Formula  Space group  Case  Method  Remark  Lowest zone-center optical phonon frequency (negative if imaginary) [cm^-1]
cubic ReRuFeAl  No. 216  -  optPBE-vdW  -  118.0
tetragonal WCrPd4  No. 123  -  PET-OMat-S (machine-learned potential)  not the ground state  62.81
triclinic C8H28F6N2O4V2  No. 2  external pressure of 0.5 GPa  r²SCAN+D3(BJ)  -  47.40
monoclinic TlRbK2Cl4  No. 10  -  PET-MAD-S 1.6 (machine-learned potential)  -  35.11
monoclinic ordered In0.375Ga0.625As0.875Sb0.125  No. 6  -  PET-OMat-S (machine-learned potential)  -  25.88
tetragonal LaAgAuGa2  No. 129  -  HSEsol  -  39.51
triclinic C3F6  No. 2  -  HSE06+D3(BJ)  -  24.71
trigonal In6N5As  No. 157  -  GFN1-xTB (tight binding)  -  53.17
trigonal NbMo5  No. 164  -  PET-OMAD-S (machine-learned potential)  -  179.6
Nb11W  Immm  -  DFT-PBEsol  -  100.6
rhombohedral Ti2Co3Mg2  No. 160  -  SevenNet-l3i5 (machine-learned potential)  -  45.17
cubic Sc2Pt6B  No. 225  -  DFT-HSE06  -  75.93
trigonal ordered NbW0.5Mo0.5Co4  No. 156  -  DFT-PBEsol  -  54.55
tetragonal Co2PdNi9  No. 123  -  SevenNet-0 (machine-learned potential)  -  92.98
cubic MoRhCoCu  No. 216  -  DFT-PBEsol  not the ground state  166.4
monoclinic BaCaAl2O5  No. 8  -  rigid-ion Morse (force field)  -  -114.9
cubic MgTaCo2  No. 225  -  PET-OMat-S (machine-learned potential)  -  182.5
rhombohedral Mn3Zn  No. 166  -  PET-OMat-S (machine-learned potential)  -  88.58
trigonal YTaN2O  No. 154  -  DFT-r2SCAN  -  -192.4
orthorhombic Ta5Mo  No. 65  -  MACE-MPA-0 (machine-learned potential)  -  85.83
tetragonal YRh2GaSi  No. 129  -  MACE-MPA-0 (machine-learned potential)  -  58.93
cubic Li2MoSe4  No. 227  -  DFT-PBEsol  -  42.24
orthorhombic Ca3PSb  No. 59  -  DFT-PBEsol  -  36.32
Ti2WB2  P4/mbm  -  PET-MAD-S 1.6 (machine-learned potential)  -  141.2
orthorhombic AgCu2GaS4  No. 31  -  PET-MAD-S 1.6 (machine-learned potential)  -  45.35
Ge2SSe  -  sheet  DFT-PBEsol  -  75.17
hexagonal Hf2OsAl3  No. 194  -  DFT-HSE06  -  75.80
monoclinic ordered Mg0.25Zn0.75O  No. 6  +0.75% uniaxial deformation along [001]  DFT-PBEsol  -  89.35
orthorhombic SiSe2  -  -  r²SCAN+D3(BJ)  -  51.66
Ga2Al3N5  C2/m  -  SevenNet-l3i5 (machine-learned potential)  -  141.8
trigonal Nb5TaC3N3  No. 156  -  PET-OMat-S (machine-learned potential)  -  71.52
CoPtPdNi5  P4/mmm  -  PET-OMat-S (machine-learned potential)  -  110.5